{"compound": "cyclo[CH2CH2CHCHCH2CHCHCH] adsorbed on Rh(100)", "method": "RPBE//rev-vdW-DF2", "remark": "the same calculation in rev-vdW-DF2 missed its lab check; some starts fell apart, so it may be short-lived", "formation energy (against CH4(g) and H2(g)) [eV]": 8.96}
{"compound": "CH3CH2O adsorbed on Ru(0001) precovered with 1.3 dmpd per nm²", "system": "1.59 nm² cell, dmpd: 2,4-dimethylpentadienyl", "method": "rev-vdW-DF2", "remark": "this method missed its lab check on clean surfaces", "formation energy (against CH4(g), H2O(g) and H2(g)) [eV]": 0.88}